Calculated properties

Compound, Symmetry, Theory, Result, observed
TaVW₄Ga₂, P4̄m2, r2SCAN, ρ 15.03 g/cm^3; atomization energy per atom 6.35 eV per atom; electronic DOS g(EF) 0.32 per eV per atom, -
Mn₆Pd₆Ge₅, P6̄2m, PBE, ρ 8.56 g/cm^3; E_hull (compound itself excluded from the hull) 79 meV/atom; atomization energy per atom 4.03 eV per atom; electronic DOS g(EF) 0.46 per eV per atom, -
Fe4O5, C2/m, r²SCAN+U, ρ 5.17 g/cm^3; E_hull (compound itself excluded from the hull) 47 meV/atom, -
SnBr₂ (stannous bromide), Pnma, vdW-DF-cx, ρ 5.22 g/cm^3; E_hull (compound itself excluded from the hull) 7 meV/atom, density 4.923 g/cm³
Mn₂V₃O₈, C2/m, r²SCAN+U, ρ 4.55 g/cm^3; E_hull (compound itself excluded from the hull) 27 meV/atom, -
ZrI4, C2/c, r²SCAN+rVV10, ρ 4.88 g/cm^3; E_hull (compound itself excluded from the hull) -124 meV/atom; atomization energy per atom 3.42 eV per atom, "ZrI4 (phase not stated): cohesive energy 3.13 eV per atom (heats of formation); ZrI4 (α, orthorhombic): density 4.85 g/cm³"
SbAsO₄, P2₁/m, r2SCAN, ρ 4.72 g/cm^3; E_hull (compound itself excluded from the hull) 21 meV/atom, -
Fe2Ge, Pbcm, r2SCAN, ρ 8.05 g/cm^3; E_hull (compound itself excluded from the hull) 110 meV/atom; atomization energy per atom 4.36 eV per atom; electronic DOS g(EF) 0.64 per eV per atom, -